Computed values

crystal  space group  case  method  remark  result
PtPdTe₂  Pmmm  +1.5% uniaxial strain along [001]  WC  -  mean density of states in a window of roughly ±0.2 eV centred on E_F 0.229 states/eV per atom; average band velocity magnitude at E_F 4.629 10⁵ m/s
SnGe4Si  Imm2  -2% biaxial strain in the (001) plane  DFT-PBEsol  -  volume per atom 23.7 Å^3/atom
InCuCl₄  P2/m  -  DFT (LDA)  doubtful: the gap is so narrow that the bands may be inverted  m_e* 0.53 m0
Al₂NiTi  Fm3̄m  at 4.5 GPa  RPBE  doubtful  volume per atom 14.0 Å^3/atom
chalcopyrite AlAgS₂  -  -  DFT-PBEsol  -  single-crystal elastic constant C33 88.72 GPa; single-crystal elastic constant C44 25.14 GPa; isotropic Poisson ratio (VRH) 0.372; polycrystalline longitudinal sound velocity 5.077 km/s; transverse elastic wave velocity in the polycrystal 2.292 km/s; Debye temperature derived from elastic moduli 280.1 K
CoFe₇  Cmmm  -  DFT-PBEsol  -  a-axis length 5.590 Å; lattice constant b 7.916 Å; c lattice constant 3.956 Å; ρ_calc 8.534 g/cm3; average distance from each atom to its closest neighbor 2.420 Å
ScCu2  I4/mmm  +0.8% biaxial strain in the (001) plane  DFT-PBE  -  strain perpendicular to the (001) plane -0.712 %
Hg2CrO4  -  sheet  DFT-r2SCAN  -  ionization energy 7.87 eV
HgPbSSe  P6₃mc  -  DFT (LDA)  -  reciprocal of the direction-averaged inverse hole effective mass 1.447 m0
Ga6Se7  P21/m  at 8 GPa  SCAN  -  volume per atom 19.3 Å^3/atom
Pt₂CoFeB₄  Pm  -0.8% biaxial strain in the (100) plane  MACE-MPA-0 (machine-learned potential)  doubtful: it relaxed to a cell whose proportions differ from the given one's by over 8%  strain energy per atom 0.924 meV per atom; average of the two in-plane principal stresses (tension taken as positive) -1.942 GPa
Fe2SnSi  P-6m2  -  DFT-r2SCAN  -  magnetic moment per atom 0.94 μB per atom
Pb₂SiC  Cm  -  MACE-MPA-0 (machine-learned potential)  -  formation energy per atom 0.45 eV/atom
GaFeLiF₆  P321  -  PBE+U  -  volume per atom 11.6 Å^3/atom
1T-TaSe₂  -  -  r2SCAN+rVV10  -  lowest optical phonon frequency at Γ (imaginary shown as negative) 148.9 1/cm
2H-WSSe  P63mc  +1% biaxial strain in the (0001) plane  DFT (LDA)  -  reciprocal of the direction-averaged inverse hole effective mass 0.555 m0
GaSe  -  isolated sheet  DFT-PBE  -  average two-dimensional elastic modulus E_2D 65.95 N/m
MnBr₂  -  isolated sheet, +1.5% biaxial strain in its plane  r2SCAN0  -  magnetic moment per atom 1.67 μB per atom
BiMoF  P6̄m2  on the lattice of MoSbF  rev-vdW-DF2  -  magnetic moment per atom 0.35 μB per atom
ZrWMo2N4  P-3m1  +1.2% biaxial strain in the (0001) plane  DFT-PBE  -  mean density of states in a window of roughly ±0.2 eV centred on E_F 0.404 states/eV per atom; strain energy per atom 5.343 meV per atom; average of the two in-plane principal stresses (tension taken as positive) 6.974 GPa
Al₂LuLaO₆  R32  on the lattice of LaScAl2O6  DFT-PBE  -  average distance from each atom to its closest neighbor 1.983 Å
HfTiV2O8  Imm2  +1.6% biaxial strain in the (001) plane, other dimensions held  PBE+rVV10L  -  mean density of states in a window of roughly ±0.4 eV centred on E_F 0.336 states/eV per atom; DOS spin polarization near E_F 90.24 %; maximum spin magnetic moment on a single atom 1.034 μB
1T-NiTe2  P-3m1  -3% uniaxial strain along [0001]  r2SCAN+rVV10  -  mean density of states in a window of roughly ±0.2 eV centred on E_F 0.489 states/eV per atom; average band velocity magnitude at E_F 5.950 10⁵ m/s; uniaxial stress σ (positive in tension) -1.758 GPa
AgTi₂  I4/mmm  at 3 GPa  EAM (force field)  -  volume per atom 17.4 Å^3/atom